Calculated properties

crystal, symmetry, theory, result
BaSr2Ga, "P4mm, no. 99", OFR2, electronic DOS in a window of about ±0.2 eV centered on the Fermi energy 0.835 states/eV per atom; average v_F 3.001 10⁵ m/s
HfPt5, "Cmmm, no. 65", rev-vdW-DF2, electronic DOS in a window of about ±0.2 eV centered on the Fermi energy 0.749 states/eV per atom